DFT results

Crystal; Space group; Case; Functional; Remark; Result
A-type La2O3; -; germanium–germanium defect pair (Ge(La)–Ge(La)), charge -1, spin 1/2, about C1 symmetry, nucleus: O with 1 Ge at 1.82 Å and 3 La at 2.55 to 2.63 Å, 1.82 Å from the atom with the most spin; r²SCAN on HSE06 geometries; this charge is never the stable one; "oxygen-17 quadrupole coupling constant (QCC) -4.80 MHz; spin density integrated over the atom's Voronoi cell 0.093 electrons"
hafnium oxide (HfO2); Pca21; scandium on the hafnium site, charge 0, spin 1/2, about C1 symmetry, nucleus: O with 2 Hf at 2.02 to 2.11 Å and 1 Sc at 2.16 Å, 2.68 Å from the atom with the most spin; r²SCAN on HSE06 geometries; "a lower, rearranged state exists; the electron may be partly the host's own; the sign means little, as η is near 1"; oxygen-17 quadrupole coupling constant (QCC) -0.74 MHz
alpha-Al2O3; R-3c; carbon–vacancy defect pair (C(Al)–Vac(Al)), charge 0, spin 1, about C1 symmetry, nucleus: O with 4 Al at 1.86 to 2.04 Å, 9.98 Å from the atom with the most spin; r²SCAN on HSE06 geometries; the ground state is unsure; "oxygen-17 quadrupole coupling constant (QCC) 3.02 MHz; spin density integrated over the atom's Voronoi cell 0.129 electrons"
beta-Ga2O3; C2/m; Al on Ga's site next to Ca on Ga's site, charge 0, spin 1/2, on the Ga site with 6 O at a mean 2.00 Å and the Ga site with 6 O at a mean 2.00 Å, about C1 symmetry, nucleus: O with 3 Ga at 1.84 to 1.96 Å, 2.89 Å from the atom with the most spin; r²SCAN on HSE06 geometries; -; "oxygen-17 quadrupole coupling constant (QCC) 3.91 MHz; spin density integrated over the atom's Voronoi cell 0.064 electrons"
HfZrO4; Pc; Sr on Hf's site next to Ta on Hf's site, polar orthorhombic phase, Hf and Zr in alternate (001) planes, charge 0, spin 1/2, about C1 symmetry, nucleus: O with 2 Hf at 2.03 to 2.14 Å and 1 Zr at 2.16 Å, 4.56 Å from the atom with the most spin; r²SCAN on HSE06 geometries; this charge is never the stable one; "oxygen-17 quadrupole coupling constant (QCC) 1.33 MHz; spin density integrated over the atom's Voronoi cell 0.025 electrons"
baddeleyite (O2Zr); -; fluorine–magnesium defect pair (F(O)–Mg(Zr)), charge 0, spin 1/2, on the O site with 3 Zr at a mean 2.09 Å, about C1 symmetry, nucleus: O with 1 Mg at 2.18 Å and 2 Zr at 2.20 to 2.25 Å, with the most spin; r²SCAN on HSE06 geometries; this charge is never the stable one; "oxygen-17 quadrupole coupling constant (QCC) -13.8 MHz; spin density integrated over the atom's Voronoi cell 0.797 electrons"
alpha-quartz O2Si; P3221; germanium–copper defect pair (Ge(Si)–Cu(i)), charge 0, spin 1/2, about C1 symmetry, nucleus: O with 1 Si at 1.60 Å and 1 Ge at 1.76 Å, 3.75 Å from the atom with the most spin; r²SCAN on HSE06 geometries; this charge is never the stable one; "oxygen-17 quadrupole coupling constant (QCC) -6.08 MHz; spin density integrated over the atom's Voronoi cell 0.020 electrons"